Q: What does HSE06-D3(BJ)//r2SCAN+rVV10 give for the reaction GeH4(g) → GeH3* + H* (dissociative adsorption) at neighbouring atoms of two dimers in one row (bare Si and bare Si) on clean Si(001) 2×1 (surface cell area 2.36 nm²) (remark: r2SCAN+rVV10 missed its lab check on barriers; other bonds change too; the product isn't quite the equation's)?
A: The activation energy of the reverse reaction is 1.71 eV.

Q: What does rev-vdW-DF2//r2SCAN+rVV10 give for the etch step (*NH)2(*O)SiF + H(g) → (*NH)(*O)SiHF + *NH• (H• breaking the Si-N back bond, from the Si side; NH in place of two of the site's O neighbours) on hydroxylated α-cristobalite SiO2(101) with 4.9 single silanols per nm² (surface unit cell of 1.63 nm²) (remark: r2SCAN+rVV10 missed its lab check on barriers; semilocal DFT tends to lower or remove radicals' barriers; the product is barely a minimum)?
A: The activation energy of the reverse reaction is 0.02 eV.